DFT results

r²SCAN run on NbB3 (R-3m) finished: density = 5.244 g/cm³, mean distance to the nearest neighbour = 1.895 Å, lattice constant a = 5.255 Å, lattice constant c = 9.958 Å, mean distance from the Nb site to its 12 nearest neighbours = 2.415 Å
r²SCAN run on Ag3Al (Pmm2) finished: density = 8.707 g/cm³, mean distance to the nearest neighbour = 2.843 Å, lattice constant a = 2.877 Å, lattice constant b = 4.630 Å, lattice constant c = 5.020 Å, mean distance from the Al site to its 12 nearest neighbours = 2.865 Å; vs measured: Ag3Al (Mn type (cP20), P4332): density 8.7 g/cm³
r²SCAN run on orthorhombic TaNb₂Hg₆In₃ (Cmmm, orthorhombic) finished: density = 11.59 g/cm³, mean distance to the nearest neighbour = 2.892 Å, lattice constant c = 9.479 Å, mean distance from the Hg site to its 12 nearest neighbours = 3.235 Å
r²SCAN run on tetragonal TiZrNb₂Si₂ (I4mm, tetragonal) finished: density = 6.089 g/cm³, mean distance to the nearest neighbour = 2.688 Å, lattice constant a = 3.785 Å, lattice constant c = 14.51 Å, mean distance from the Nb site to its 8 nearest neighbours = 2.710 Å
GGA-PBEsol run on Li3As (P63/mmc) finished: density = 2.533 g/cm³, mean distance to the nearest neighbour = 2.527 Å, lattice constant a = 4.330 Å, lattice constant c = 7.731 Å, mean distance from As to its 11 nearest neighbours = 2.684 Å; vs measured: density 2.45 g/cm³ (Na3As type, X-ray density), a = 4.396 Å (Na3As type)
r²SCAN run on orthorhombic Zr₃VN₄ (Pmm2, orthorhombic) finished: density = 7.040 g/cm³, mean distance to the nearest neighbour = 2.215 Å, lattice constant a = 3.094 Å, lattice constant b = 5.432 Å, lattice constant c = 5.342 Å, mean distance from the V site to its 6 nearest neighbours = 2.191 Å
r²SCAN run on rhombohedral MgCd₂Hg₂S₅ (R3m, rhombohedral) finished: density = 5.365 g/cm³, mean distance to the nearest neighbour = 2.521 Å, lattice constant a = 4.144 Å, lattice constant c = 50.60 Å, mean distance from the S site to its 4 nearest neighbours = 2.536 Å
r²SCAN run on triclinic Ag₄Sn₂Se₃STe₂ (P1, triclinic) finished: density = 5.671 g/cm³, mean distance to the nearest neighbour = 2.563 Å, lattice constant a = 7.240 Å, lattice constant b = 7.411 Å, lattice constant c = 7.431 Å, mean distance from Se to its 4 nearest neighbours = 2.625 Å
GGA-PBEsol run on tetragonal Cu₄TeSe₅ (I4/m, tetragonal) finished: density = 7.182 g/cm³, mean distance to the nearest neighbour = 2.528 Å, lattice constant a = 8.219 Å, lattice constant c = 5.317 Å, mean distance from the Cu site to its 6 nearest neighbours = 2.593 Å
GGA-PBEsol run on ZrTe (P4/nmm) finished: density = 7.616 g/cm³, mean distance to the nearest neighbour = 2.911 Å, lattice constant a = 3.759 Å, lattice constant c = 6.752 Å, mean distance from the Te site to its 6 nearest neighbours = 3.058 Å
r²SCAN run on orthorhombic Mn₄TlAl (Cmmm, orthorhombic) finished: density = 9.667 g/cm³, mean distance to the nearest neighbour = 2.446 Å, lattice constant a = 3.882 Å, lattice constant b = 10.28 Å, lattice constant c = 3.882 Å, mean distance from the Tl site to its 14 nearest neighbours = 2.814 Å
r²SCAN run on hexagonal TiWAl (P6₃/mmc, hexagonal) finished: density = 9.221 g/cm³, mean distance to the nearest neighbour = 2.618 Å, lattice constant a = 4.485 Å, lattice constant c = 5.348 Å, mean distance from the W site to its 14 nearest neighbours = 2.880 Å
GGA-PBEsol run on tetragonal Li₂Al₂SiGe (P4̄m2, tetragonal) finished: density = 2.691 g/cm³, mean distance to the nearest neighbour = 2.558 Å, mean distance from Ge to its 8 nearest neighbours = 2.570 Å, mean distance from Si to its 8 nearest neighbours = 2.561 Å
GGA-PBEsol run on orthorhombic Fe₂MnPd (Cmmm, orthorhombic) (remark: not the ground state) finished: density = 9.097 g/cm³, mean distance to the nearest neighbour = 2.547 Å, lattice constant a = 5.094 Å, lattice constant b = 7.596 Å, lattice constant c = 2.576 Å, mean distance from the Mn site to its 12 nearest neighbours = 2.603 Å
r²SCAN run on cubic Au₆BSn₂ (Fm3̄m, cubic) finished: density = 14.34 g/cm³, mean distance to the nearest neighbour = 2.434 Å, lattice constant a = 8.717 Å, mean distance from the Au site to its first shell of neighbours = 2.249 Å
GGA-PBEsol run on monoclinic YAgSe₂ (P2/m, monoclinic) finished: density = 5.870 g/cm³, mean distance to the nearest neighbour = 2.670 Å, lattice constant a = 6.753 Å, lattice constant b = 4.156 Å, lattice constant c = 7.151 Å, β of the conventional cell = 90.18 °; vs measured: YAgSe2 (orthorhombic, AgErSe2 type, P212121): density 5.79 g/cm³ (X-ray density)
HSE run on orthorhombic CaSnO₂ (Pmmn, orthorhombic) finished: density = 4.104 g/cm³, mean distance to the nearest neighbour = 2.065 Å, lattice constant a = 3.492 Å, lattice constant b = 5.834 Å, lattice constant c = 7.577 Å, mean distance from the Ca site to its 6 nearest neighbours = 2.390 Å
r²SCAN run on tetragonal LiFe₂SiP (I4mm, tetragonal) finished: density = 4.550 g/cm³, mean distance to the nearest neighbour = 2.318 Å, lattice constant a = 3.760 Å, lattice constant c = 9.176 Å, mean distance from the Li site to its 18 nearest neighbours = 2.988 Å
r²SCAN run on In4NP3 (Amm2) finished: density = 5.118 g/cm³, mean distance to the nearest neighbour = 2.370 Å, lattice constant a = 4.011 Å, lattice constant b = 8.062 Å, lattice constant c = 11.36 Å, mean distance from the In site to its first shell of neighbours = 2.425 Å
r²SCAN run on MgHgSeTe (P3m1) finished: density = 5.740 g/cm³, mean distance to the nearest neighbour = 2.691 Å, lattice constant a = 4.459 Å, lattice constant c = 14.50 Å, mean distance from the Mg site to its 4 nearest neighbours = 2.702 Å
r²SCAN run on cubic ScCu₅ (F4̄3m, cubic) finished: density = 7.612 g/cm³, mean distance to the nearest neighbour = 2.539 Å, lattice constant a = 6.815 Å, mean distance from the Sc site to its 16 nearest neighbours = 2.858 Å
r²SCAN run on cubic ZrVRu₂ (Fm3̄m, cubic) finished: density = 9.348 g/cm³, mean distance to the nearest neighbour = 2.708 Å, lattice constant a = 6.254 Å, mean distance from the V site to its 8 nearest neighbours = 2.708 Å
r²SCAN run on B2 CoFe, +1.2% biaxial strain in the (110) plane finished: density = 8.199 g/cm³, mean distance to the nearest neighbour = 2.456 Å, shortest distance from Co to its first shell of neighbours = 2.456 Å, longest distance from Co to its first shell of neighbours = 2.487 Å, strain normal to the (110) plane = -0.688 %; vs measured: unstrained CoFe (wairauite, Pm-3m): density 8.2 g/cm³
r²SCAN run on hexagonal CoGe₂ (P6̄2m, hexagonal) finished: density = 8.017 g/cm³, mean distance to the nearest neighbour = 2.443 Å, lattice constant a = 6.506 Å, lattice constant c = 3.461 Å, mean distance from the Ge site to its first shell of neighbours = 2.788 Å; vs measured: CoGe2 (face-centered orthorhombic): density 7.5 g/cm³